Formula; Symmetry; Case; Functional; Surface energy [J/m²]
Hf₂Mn₃Al; R-3m; (21-31) surface; r2SCAN meta-GGA; 2.24
Heusler Co₂TiGe; -; (110) surface; r2SCAN meta-GGA; 2.20
LuScVFe₃; P2₁3; (100) surface; r2SCAN meta-GGA; 2.04
Mn₄Ir₃Al; P4/mmm; (001) surface; r2SCAN meta-GGA; 1.53